First-principles data

Ra6BiBr8 (space group R-3) was studied in r2SCAN+rVV10, where its nearest neighbours (Ra–Br) equals 3.33 Å and its nearest neighbours (Ra–Bi) equals 3.56 Å.

Within DFT (r2SCAN), Ca2Cu3AuSn4 (space group P-4m2) is found to have a formation energy of -0.35 eV per atom.

Within hybrid DFT (HSE06), CaMo(BO3)2 (space group C2/c) is found to have a sizes of the largest moments within atomic spheres (Mo) of 1.13 μB.

Within r2SCAN+rVV10, Y6PtSb2 (space group P-62m) is found to have a states at the Fermi level per eV per atom of its element (Y 4d) of 0.70, a states at the Fermi level per eV per atom of its element (Pt 5d) of 0.14, a states at the Fermi level per eV per atom of its element (Sb 5s) of 0.010 and a states at the Fermi level per eV per atom of its element (Sb 5p) of 0.084.

TlCaTeI (space group R3m) was studied in r2SCAN + SOC, where its valence spin splitting equals 24 meV, its valence spin splitting coefficient α equals 0.43 eV Å and its conduction spin splitting equals 500 meV.

Within DFT (r2SCAN), SrYNi2In4 (space group Amm2) is found to have an interband ε2 (0.5 eV) of 60, an interband ε2 (0.75 eV) of 38, an interband ε2 (1 eV) of 29, an interband ε2 (1.25 eV) of 21, an interband ε2 (1.5 eV) of 20 and an interband ε2 (2 eV) of 18.

CsNa2PS4 (space group I-42m) was studied in r2SCAN + SOC, where its valence spin splitting equals 0.00 meV, its valence spin splitting coefficient α equals 0.08 eV Å and its conduction spin splitting equals 0.00 meV.

RbNa2CeCl6 (space group R3) was studied in r2SCAN+U, where its nearest neighbours (Na–Cl) equals 2.74 Å, its nearest neighbours (Ce–Cl) equals 2.78 Å and its nearest neighbours (Rb–Cl) equals 3.19 Å.

Within r2SCAN+rVV10, CrHfTe4 (space group P2/m) is found to have an elastic constant (C46) of 5.9 GPa.

Sr3PdCu3 (space group C2/m) was studied in DFT (r2SCAN), where its states at the Fermi level equals 0.41 per eV per atom.

Within DFT (r2SCAN), Hf2ZrPd4As4 (space group Pm) is found to have a nearest neighbours (Pd–As) of 2.48 Å, a nearest neighbours (Hf–As) of 2.63 Å and a nearest neighbours (Zr–As) of 2.75 Å.

Within DFT (r2SCAN), Cs4RbK3F8 (space group R-3m) is found to have a mean Bader basin volume (Cs) of 34.4 Å³, a mean Bader basin volume (Rb) of 25.8 Å³, a mean Bader basin volume (K) of 20.7 Å³ and a mean Bader basin volume (F) of 18.3 Å³.